First-principles data

CsRbPtI6 [F-43m], -2.4% biaxial strain in the (111) plane / r²SCAN (remark: doubtful) / orientationally averaged effective hole mass (harmonic average) 0.842 mₑ
Pb3Hg3Sb2WO14 [P321] / PBEsol+U / orientationally averaged effective hole mass (harmonic average) 1.564 mₑ
O$_6$Pb$_2$TiZr [P4/mmm, No. 123], at 6 gigapascals / r²SCAN+rVV10 / orientationally averaged effective hole mass (harmonic average) 0.444 mₑ
Tl2Na2OBr2 [I4/mmm] / LDA / orientationally averaged effective hole mass (harmonic average) 0.470 mₑ
CaP$_2$Zn$_2$ [P$\bar{3}$m1, No. 164], (0001)-plane biaxial strain: +2%, cell clamped out of plane / SCAN / orientationally averaged effective hole mass (harmonic average) 0.249 mₑ / strain energy 8.748 meV/atom / average of the two in-plane principal stresses (tension taken as positive) 3.702 GPa
GaInO$_3$ [C2/m, No. 12], at 8 gigapascals / r²SCAN / orientationally averaged effective hole mass (harmonic average) 2.365 mₑ
ordered MoSe$_{1.5}$Te$_{0.5}$ [P$\bar{3}$m1, No. 164] / PBE+D3(BJ) (remark: doubtful: the gap is so narrow that the bands may be inverted) / orientationally averaged effective hole mass (harmonic average) 1.548 mₑ
I$_2$Li$_4$Se$_2$Sr [P4/mmm, No. 123] / GGA-PBEsol / orientationally averaged effective hole mass (harmonic average) 0.658 mₑ / Voigt–Reuss–Hill shear modulus 10.72 GPa / E$_{Hill}$ 28.04 GPa / c$_{11}$ 43.22 GPa / c$_{12}$ 19.97 GPa